Computed values

r²SCAN predicts that As₃GeNi₄Sr₂ (P-4m2, no. 115) has a volume-specific absorption cross-section σ_abs/V of a small sphere in H₂O (400–700 nm) of 28 μm²/μm³ and a volume-specific absorption cross-section σ_abs/V of a small sphere in H₂O (700–1350 nm) of 7.6 μm²/μm³.

r²SCAN gives O₄RhV (I4₁md, no. 109) a n(Rh 4d) per atom summed over filled states of 7.1, an occupied Rh 4d band centre relative to the VBM of -3.30 eV, a n(V 3d) per atom summed over filled states of 2.9, an occupied V 3d band centre relative to the VBM of -4.60 eV, a n(O 2p) per atom summed over filled states of 4.8 and an occupied O 2p band centre relative to the VBM of -4.66 eV.

r²SCAN predicts that In₃S₃Se (I-43m, no. 217) has an average Bader volume of In of 16.7 Å^3, an average Bader volume of Se of 33.7 Å^3 and an average Bader volume of S of 26.3 Å^3.

r²SCAN+U predicts that CK₃NiO₇P (Pmmn, no. 59) has an E(VB) − E(VB−1) in the spin channel of the valence-band maximum of 0.00 eV.

r²SCAN gives Rh₅W₄Zn (P4/mmm, no. 123) an average Bader charge of W of 0.74 e, an average Bader charge of Rh of -0.66 e and an average Bader charge of Zn of 0.35 e.

HSE06 predicts that ClPbSeTl (R3m, no. 160) has a calculated min. direct gap of 1.42 eV, a calculated band-gap energy (incl. SOC) of 1.05 eV and a calculated lowest direct bandgap including spin-orbit interaction of 1.05 eV.

r²SCAN gives Sc2HfGa5 (I4mm) a shortest Ga–Ga bond length of 2.64 Å, a shortest Hf–Ga distance of 2.70 Å and a shortest Sc–Ga distance of 2.83 Å.

r²SCAN predicts that La₃Pt₂Si₄ (C2/m, no. 12) has an average Bader charge of La of 1.61 e, an average Bader charge of Pt of -1.80 e and an average Bader charge of Si of -0.31 e.

r²SCAN predicts that AlCuNi (P6₃/mmc, no. 194) has an ε′(633 nm) of -2.2 and an imaginary part of the relative permittivity at 633 nm of 8.7.

r²SCAN predicts that Fe₄Si₂Zr (Pnnm, no. 58) has a Zr 4d projected DOS at the Fermi level (states/eV per Zr atom) of 0.66, a Fe 3d projected DOS at the Fermi level (states/eV per Fe atom) of 0.58 and a Si 3p projected DOS at the Fermi level (states/eV per Si atom) of 0.23.

r²SCAN+rVV10 shifted to the HSE06 gap predicts that Tl3SmBi2Se6 (C2/m) (remark: 4f levels left out) has a calculated absorption edge offset above E_g of 0.65 eV, a direct absorption edge (α = 10 μm⁻¹) of 2.17 eV, a direct optical absorption coefficient α at λ = 589 nm of 7.8 per μm and an ideal solar cell efficiency η (thickness L = 0.5 μm, direct absorption) of 15.0 %.

r²SCAN gives CuMg₈Pt₂ (Immm, no. 71) a colour parameter L* of 83, an a* value of 2, a CIE b* of -2 and a CIELAB chroma C* of 3.